Computed values

| Formula | System | Theory | Remark | Shortest P-Zn bond length between adsorbate and surface [Å] | Largest change in P–H bond distance upon adsorption [Å] |
|---|---|---|---|---|---|
| PH3 on hydroxyl-covered wurtzite ZnO(0001), bridging OH density 5.6 nm⁻² | undissociated, 0.92 molecules/nm² | r2SCAN+rVV10 | the slab has an unscreened polarization field; a bond of the surface opens | 2.44 | -0.014 |